{"compound": "Cr3NAs", "space_group": "I4/mcm", "method": "r²SCAN", "magnetic moment per atom [μB/atom]": 0.72}